ZnCd2MgO4 [P3m1, trigonal], neutral Cd monovacancy (site 3 of 4), 48-atom cell by r2SCAN → average outward breathing displacement of the defect's nearest neighbours 0.423 angstrom, maximum displacement of a host atom from its unrelaxed position 1.278 angstrom
Y3Pd4Ga4 [C2/m], neutral Pd vacancy (6-fold site), 33-atom cell, from the pure elements by PET-OMat-S (machine-learned potential) → E_form 1.82 eV